| crystal | space group | case | theory | remark | result |
|---|---|---|---|---|---|
| amorphous InGaO_x (In/Ga = 1/2) | - | In atom (neighbours O at 2.10, 2.14, 2.15 and 2.29 Å; H at 1.85 Å; nearest metal Ga at 3.08 Å; 1.85 Å from the defect) at an O vacancy holding one H (charge +1; as H on metal; the missing O was bonded to 2 In and 2 Ga; nearest metals Ga at 1.8 Å, Ga at 2.2 Å, In at 2.3 Å, In at 2.7 Å and Ga at 3.5 Å) | r2SCAN meta-GGA | such values missed their lab check, which had only other elements; a learned potential made the glass; includes a lasting rearrangement of the glass | QCC C_Q for In-115 117 MHz; asymmetry parameter of the nuclear quadrupole interaction 0.35 |
| CSi | F-43m | in shear on (111) along [-1-12], other stresses relaxed | r2SCAN meta-GGA | - | strain energy at 21% shear strain 276.2 meV atom⁻¹; strain energy at 24.5% shear strain 379.9 meV atom⁻¹; strain energy at 28% shear strain 496.3 meV atom⁻¹; strain energy at 30.4% shear strain 579.7 meV atom⁻¹; strain energy at 31.5% shear strain 620.1 meV atom⁻¹; strain energy at 32.4% shear strain 650.5 meV atom⁻¹ |
| substrate-free HfO2 film with a thickness of 6 cation layers, cut parallel to the (010) plane of the polar Pca21 crystal | - | polar axis c, with 1 NH3 taken up on each face per 26 Å² cell | one-shot HSE06 on r2SCAN+rVV10 orbitals and geometries | this method missed its lab check; sensitive to the arrangement of H; the k-mesh can miss a band edge | ionization energy from the bulk VBM averaged over both surfaces 6.54 eV |
| GaInO4Zn | R3m | point defect Cd_Ga, with the pure elements as reservoirs | r2SCAN with HSE06 band edges | not converged with the cell's size; not checked against measurements | E_form (E_F at midgap) 3.71 eV; energetically most favorable charge state, Fermi level halfway between VBM and CBM -1 e |
| amorphous SiO2 film surface with an areal OH density of 4.1/nm² | - | reaction [C7H18NO2Si]* + Ru(tmm)(CO)3 → [C7H18NO2Si]Ru(tmm)(CO)2* + CO (Ru(tmm)(CO)3 = tricarbonyl(trimethylenemethane)ruthenium) at a full inhibitor layer of (3-aminopropyl)triethoxysilane (bound by APTES + H* → SiC7H18NO2* + C2H6O; 1.4 per nm²), less one molecule per cell,, 1.45 nm² cell, gas at 10 Pa | transition-state theory on ωB97M-V//r2SCAN+rVV10 | not checked against measurements; an unconfirmed saddle; one patch of a glass that a learned potential made; the slab has a lower form; with estimated vibrations | base-10 logarithm of the per-site net rate in s⁻¹ at 150 °C, assuming no competing reactions -19.8; base-10 logarithm of the per-site net rate in s⁻¹ at 250 °C, assuming no competing reactions -16.4; base-10 logarithm of the per-site net rate in s⁻¹ at 350 °C, assuming no competing reactions -14.0 |
| the transition state of the gas-phase silylation RhCp(CO)2 + SiH4 → Rh(SiH3)(CO)2 + CpH | - | singlet path, step 1 of 2 | ωB97X-D3(BJ) | - | imaginary frequency ν‡ (absolute value) 166 1/cm; Rh–H bond length (additional bond between the reactants) 1.91 angstrom; bond order (Mayer) of the additional Rh···H bonding interaction between the reactants 0.25; sum of Hirshfeld charges on the atoms of the first reactant 0.07 e |
| gas-phase ion-pair formation e⁻ + BMe(NH2) → B(NH2)⁺ + CH3⁻ + e⁻ | - | - | PBE0-D3(BJ)//ωB97X-D3(BJ) | not checked against measurements | thermochemical threshold at 0 K 12.05 eV |
| InBr2⁻ formation by electron attachment to gas-phase InBr2I with loss of a neutral iodine atom | - | - | PBE0-D3(BJ)//ωB97X-D3(BJ) | not checked against measurements | thermochemical threshold at 0 K -0.64 eV |
| zincblende Si0.5Ge0.5 | - | point defect Pd_Si, an ordered alloy, net spin 0 μB at charge 0 and 1 μB at charge -1 | HSE06 hybrid DFT | the same atoms are lower as another defect; the spin is unsure; such values missed their lab check | energy released on relaxing charge state 0 from the equilibrium geometry of charge state -1 to its own 0.16 eV; Huang–Rhys factor in charge state 0, starting from the geometry of charge state -1 15; effective phonon energy ħΩ in charge state 0, along the 0/-1 configuration coordinate 11 meV; energy released on relaxing charge state -1 from the equilibrium geometry of charge state 0 to its own 0.14 eV; Huang–Rhys factor in charge state -1, starting from the geometry of charge state 0 16; effective phonon energy ħΩ in charge state -1, along the 0/-1 configuration coordinate 9 meV |
| amorphous-phase Y2O3 | - | one H2O molecule, at one cell's lowest site, centred 2.45 Å from the nearest atom of the undisturbed glass, closest contact H to O 1.54 Å | PBE0-D3(BJ) on r2SCAN+rVV10 geometries | not checked against measurements; a learned potential made the glass; for the intact gas, which may also react with the glass | solution energy (relative to the free gas, negative if bound) -1.17 eV |
| wurtzite ZnO doped with 50% Mg on the cation sites | - | stress-free, one quasi-random Zn24Mg24O48 cell | r2SCAN meta-GGA | not checked against measurements | electromechanical coupling factor kt² 14.7 % |
| one molybdenum atom on an unsupported 1T-PtS2 monolayer with two sulfur vacancies, one on each side, at the closest possible distance | - | - | rev-vdW-DF2 on r2SCAN+rVV10 geometries | not checked against measurements; the empty opening is metastable; assumes that the spin changes freely; leaving the opening costs more; a lower state that displaces an atom of the sheet isn't counted | barrier to cross the sheet from its most stable binding site 1.01 eV |
| antiparallel bilayer HfS2 sliding from AbC AcB to AbC BaC stacking | - | under a vertical pressure of 4 GPa, sites lettered from the bottom, anions in capitals | r2SCAN+rVV10 | not checked against measurements | monolayer 2D elastic constant C11 90.8 N/m; monolayer 2D elastic constant C12 16.0 N/m |
| decomposition step of surface-bound cyclic CCH(O)CHCHCHCH to cyclic CCCH(O)CHCHCH plus adsorbed H on Ru(10-11) | - | - | optB88-vdW//rev-vdW-DF2 | not checked against measurements | reaction energy E_rxn, non-interacting separate adsorbates 0.02 eV |
| diamond cubic Si | Fd-3m | Au on Si's site next to interstitial C, charge 0, spin 3/2, about Cs symmetry, nucleus: Si with 4 Si at 2.32 to 2.36 Å, 3.39 Å from the atom with the most spin, mean of 2 alike | r2SCAN on HSE06 geometries | a state with opposed spins is lower; the ground state is unsure; the isotropic part lacks core polarization | ²⁹Si a_iso -16.0 MHz; ²⁹Si anisotropic hyperfine parameter b (with A∥ = a + 2b) -3.20 MHz |
| the reaction CHNH2* → CNH2* + H* on Al/Co-terminated CoAl(110) | - | - | optB88-vdW//rev-vdW-DF2 | not checked against measurements | reaction energy E_rxn, non-interacting separate adsorbates -0.97 eV |
| reaction Co(CH3C(O)CHC(CH2)O)(acac)* → Co(acac)* + CH3C(O)CHC(CH2)O* on Si-terminated CoSi2(111) | - | acac: acetylacetonate | RPBE//rev-vdW-DF2 | this method puts whole depositions too far uphill | reaction energy E_rxn, non-interacting separate adsorbates -1.00 eV |
| OH⁻ formation from gaseous Ru(OH)2 by electron-induced ion-pair dissociation, leaving Ru(OH)⁺ | - | - | CCSD(T)//ωB97X-D3(BJ) | not checked against measurements | thermochemical threshold at 0 K 9.96 eV |
| gas-phase dissociative electron attachment e⁻ + CH2NHMe → CH3NHCH + H⁻ | - | parent molecule: methylaminomethyl radical | ωB97M-V//ωB97X-D3(BJ) | not checked against measurements | thermochemical threshold at 0 K 2.20 eV |
| one In atom on free-standing monolayer 1H-MoS2 with two S vacancies, one in each face and as close as they can be | - | - | rev-vdW-DF2 on r2SCAN+rVV10 geometries | the same calculation in r2SCAN+rVV10 missed its lab check | E_bind at the most favourable binding site, free-atom reference, positive when bound 2.40 eV; saddle-point energy for passing through, measured from the free-atom limit 2.07 eV; energy relative to an adatom on the pristine sheet at its deepest site -1.13 eV; transition-state energy for passing through the sheet, relative to an adatom on the pristine sheet 3.34 eV |
| gas-phase reaction MoO2Cl2 + HI → MoO2ClI + HCl | - | - | ωB97X-D3(BJ) | - | first reactant's reacting Mo–Cl bond length 2.24 angstrom; first-reactant Mayer bond order for the Mo–Cl bond that undergoes reaction 1.00; Hirshfeld charge of Mo in the first reactant 0.89 e; length of the hydrogen–iodine bond that reacts in the second reactant 1.61 angstrom; Mayer bond order in reactant 2 of the H–I bond involved in the reaction 0.99 |
| gaseous Hf(SH)4⁻ | - | doublet, anion of: tetrakis(sulfanyl)hafnium | ωB97X-D3(BJ) | - | q_Hirshfeld(Hf) 0.31 e; Hirshfeld partial charge on each hydrosulfide ligand -0.33 e; Hirshfeld spin on Hf 0.71; Hirshfeld spin population on each sulfanyl ligand 0.07 |
| clean (110) surface of tungsten | - | Cl atom (bonded to 3 W of the surface) of reacted AlMe2Cl (split into C2H6Al (on W) and Cl (on W)), coverage 0.88 per nm² | PBEsol ΔSCF on r2SCAN+rVV10 geometries | its lab check passed, but had no case like this; other products may be lower | Fermi-referenced Cl 2p3/2 XPS binding energy calibrated to a single measured peak 199.73 eV |
| amorphous phase of In-Ga-Zn-O with 1:2:1 cation stoichiometry | - | Ga atom (bonded to 4 O; 3.69 Å from the defect) at an O vacancy holding one H (charge +1; as H on metal; the missing O was bonded to 1 In, 1 Ga and 1 Zn; nearest metals Ga at 1.7 Å, Zn at 1.9 Å, In at 2.9 Å, Zn at 3.5 Å and Ga at 3.5 Å) | r2SCAN meta-GGA | such values missed their lab check; a learned potential made the glass; includes a lasting rearrangement of the glass | ⁷¹Ga quadrupole coupling C_Q (eQV_zz/h) 22.0 MHz; asymmetry parameter of the nuclear quadrupole interaction 0.35 |